Calculated properties

Task: estimate the hybrid DFT (HSE06) result for migration of the Ru interstitial in ordered zinc-blende In₀.₅Ga₀.₅As (2+ charge state) (remark: At the highest saddle the closed shell isn't the lowest electronic state; If the spin changes on the way, to 2 unpaired electrons, the barrier in r2SCAN could be as low as 0.74 eV; If the spin changes on the way, to 2 unpaired electrons, the barrier in HSE06 could be as low as 0.81 eV).
Answer: migration barrier in the (0 0 1) plane 1.00 eV

Q: What does DFT (r2SCAN) give for neutral V_{Y} in RhYSr₃O₆ (R3̄c) (Y-rich conditions)?
A: The formation energy without structural relaxation is 11.36 eV and the Δμ_tot is 3 μ_B.

Q: What does DFT (r2SCAN) give for an ordered Mg₀.₅Cd₀.₅SiP₂(110) slab (I4̄) (P-terminated, with CdSi beneath, from the bulk band edges)?
A: The conduction band minimum below the vacuum level is 4.07 eV.

Q: What does r2SCAN with HSE06 band edges give for Ba_{Ag} in ScAgBaS₃ (Pnma) (at the defect's most favorable μ limit)?
A: The formation energy (EF = Eg/2) is 3.72 eV.

Task: estimate the r2SCAN with HSE06 band edges result for Cr_{Cd} in CdBeSi₂P₄ (I4̄).
Answer: photoluminescence linewidth at 300 K for recombination of a conduction-band electron with the defect in charge state +1 0.22 eV

Task: estimate the r2SCAN with HSE06 band edges result for V_{O} in NbGaSr₂O₆ (I4/m) (Wyck. 4e, frac. coords [0, 0, 0.25]) (remark: further charges may be stable).
Answer: emission bandwidth at 300 K for hole capture by a center of charge 0 0.75 eV

Task: estimate the r2SCAN+rVV10 with HSE06 band edges result for Sn vacancy in MgIn2SnAs4 (I-42m).
Answer: charge-state transition level (+2/0) referenced to the VBM 0.39 eV and charge-state transition level (+2/0) under the CBM 0.53 eV

Task: estimate the DFT (r2SCAN) result for a random alloy of Ni3Ge0.5Ga0.5 (Pm-3m).
Answer: mean nearest-neighbor Ni–Ge bond distance 2.50 Å and mean nearest-neighbor Ni–Ga bond distance 2.50 Å